First-principles data

Crystal; Case; Method; Remark; Electronic energy of the reactant complex relative to the isolated reactants [kJ mol⁻¹]; ΔE_elec of the intermediate (adduct) vs. separated reactants [kJ mol⁻¹]; Relative electronic energy of transition state 2 (Si-Cl scission and H transfer, separated reactants as zero) [kJ mol⁻¹]; Electronic energy change from the isolated reactants to the product complex [kJ mol⁻¹]
the aqueous cleavage of the Si-Cl bond of SiH2(SiH3)-Cl (a cluster model of silicon after a halogen's etch) by water (helped by HF); 3 further explicit waters, etchant at 1 mol/L, associative path; ωB97M-V/SMD//B3LYP-D4; this method missed its lab check; -24.8; -34.2; -21.8; -46.9